formula  case  theory  remark  enthalpy at 298 K relative to the separated reactants [kJ/mol]
reactant complex of the gas-phase abstraction Ir(MeCp)(chd) + O → Ir(cyclo[CH2CHCHCHCHCH])(MeCp) + OH  triplet; chd: 1,3-cyclohexadiene  r2SCAN-D4//ωB97X-D3(BJ)  not checked against measurements  -227.9
pre-reaction complex of the gas-phase ligand exchange RuCl2(CO)3 + SiH3N(CH3)2 → Ru(N(CH3)2)Cl(CO)3 + SiH3Cl  multiplicity: singlet  r2SCAN-D4//ωB97X-D3(BJ)  not checked against measurements  -125.2
the reactant complex of the gas-phase ligand exchange SnH3(CH3) + BH3 → SnH4 + BH2CH3  singlet  PBE0-D3(BJ)//ωB97X-D3(BJ)  not checked against measurements  -78.9
gas-phase adduct of MoCl4 with Cl2 preceding oxidative addition to form MoCl6  in the S = 1 spin state  ωB97M-V//ωB97X-D3(BJ)  not checked against measurements  -13.7
reactant complex of the gas-phase oxidative addition Rh(hfac)(CO) + CH3OH → RhH(CH3O)(hfac)(CO)  singlet; hfac: hexafluoroacetylacetonate  PBE0-D3(BJ)//ωB97X-D3(BJ)  not checked against measurements  -120.1
product complex of the gas-phase silylation MoCp2Cl2 + SiH4 → Mo(SiH3)CpCl2 + CpH  multiplicity: singlet  r2SCAN-D4//ωB97X-D3(BJ)  not checked against measurements  42.4
product complex (PC) for the ligand exchange WBr5(g) + GeH4(g) → WHBr4(g) + GeH3Br(g)  spin multiplicity 2  r2SCAN-D4//ωB97X-D3(BJ)  not checked against measurements; strong spin-orbit coupling is left out  -7.1
reactant complex of the gas-phase protolysis Ni(Me-amd)2 + N2H4 → Ni(Me-amd)(NH2NH) + HMe-amd  singlet; HMe-amd: N,N'-dimethylacetamidine, Me-amd: N,N'-dimethylacetamidinate  ωB97M-V//ωB97X-D3(BJ)  not checked against measurements  -37.7
pre-reaction complex of the gas-phase ligand exchange NbH2F3 + BH3 → NbH3F2 + BH2F  multiplicity: singlet  r2SCAN-D4//ωB97X-D3(BJ)  not checked against measurements  -195.1
the product complex of the gas-phase protolysis SiH3N(CH3)2 + H2O2 → SiH3OOH + HN(CH3)2  singlet  PW6B95-D3(BJ)//ωB97X-D3(BJ)  not checked against measurements  -71.0
product complex of the gas-phase ligand exchange Al(CH3)2Cl + Al(N(CH3)2)3 → Al(N(CH3)2)(CH3)Cl + Al(N(CH3)2)2(CH3)  multiplicity: singlet  ωB97M-V//ωB97X-D3(BJ)  not checked against measurements  -252.9
reactant complex of the gas-phase protolysis Si(CH3)3(N(CH3)2) + CH3C(O)OH → Si(CH3)3(OC(CH3)(O)) + HN(CH3)2  multiplicity: singlet  PW6B95-D3(BJ)//ωB97X-D3(BJ)  not checked against measurements  -40.4
entrance-channel complex of the gas-phase BCl3 + CH3C(O)OH → BCl2OC(CH3)(O) + HCl protolysis  multiplicity: singlet  PW6B95-D3(BJ)//ωB97X-D3(BJ)  not checked against measurements  -51.3
pre-reaction complex of the gas-phase ligand exchange Co(CH2CHCH2)(CO)3 + AlH(CH3)2 → CoH(CO)3 + Al(CH2CHCH2)(CH3)2  multiplicity: singlet  r2SCAN-D4//ωB97X-D3(BJ)  not checked against measurements  -28.3
the reactant complex of the gas-phase ligand exchange WH2(O)F2 + SiH4 → WH3(O)F + SiH3F  singlet  PBE0-D3(BJ)//ωB97X-D3(BJ)  not checked against measurements  -7.4
an intermediate of the gas-phase ligand exchange TaCl5 + Ga(CH3)3 → Ta(CH3)Cl4 + Ga(CH3)2Cl  singlet, with both the old and the new bonds  PBE0-D3(BJ)//ωB97X-D3(BJ)  not checked against measurements  -49.8
an intermediate of the gas-phase ligand exchange Ni(EtCp)2 + Al(CH3)3 → Ni(EtCp)(CH3) + Al(EtCp)(CH3)2  triplet, with both the old and the new bonds  PW6B95-D3(BJ)//ωB97X-D3(BJ)  not checked against measurements  7.2
intermediate in the gas-phase exchange of ligands between IrCl3 and SiH(CH3)3 to give IrHCl2 and SiCl(CH3)3  triplet, whose only reacting bonds are the old Ir-Cl and the new Ir-H  PW6B95-D3(BJ)//ωB97X-D3(BJ)  not checked against measurements; a run didn't converge; strong spin-orbit coupling is left out  -129.6
product complex of the gas-phase ligand exchange Ni(tmeda)Cl2 + SiH2I2 → Ni(tmeda)ClI + SiH2ClI  triplet; tmeda: tetramethylethylenediamine  ωB97M-V//ωB97X-D3(BJ)  not checked against measurements  -55.1
gas-phase intermediate of MoOF4 + Si(OSiH3)3 → MoF4 + Si(O)(OSiH3)3  doublet, with both the old and the new bonds; second reactant: a molecular model of an E′ centre, which is a threefold Si with an unpaired electron; surface modeled: silica  PBE0-D3(BJ)//ωB97X-D3(BJ)  not checked against measurements  -280.3
entrance-channel complex of the gas-phase MoCl2F2 + HF → MoClF3 + HCl protolysis  in the S = 1 spin state  PBE0-D3(BJ)//ωB97X-D3(BJ)  not checked against measurements  -33.1
intermediate in the gas-phase exchange of ligands between Nb(CH3)Cl4 and Al(CH3)3 to give Nb(CH3)2Cl3 and Al(CH3)2Cl  2S+1 = 1, both reactant-side and product-side bonds present  ωB97M-V//ωB97X-D3(BJ)  not checked against measurements  -52.8
intermediate (IM) formed from AlF3 and SiHCl en route to the insertion product Al(SiHClF)F2 in the gas phase  on the singlet surface but off the reaction path, with the old bonds as well as the new  ωB97M-V//ωB97X-D3(BJ)  not checked against measurements  -106.6
the reactant complex of the gas-phase abstraction Sb(N(CH3)2)3 + O → Sb(CH3NCH2)(N(CH3)2)2 + OH  triplet  PBE0-D3(BJ)//ωB97X-D3(BJ)  not checked against measurements  -158.8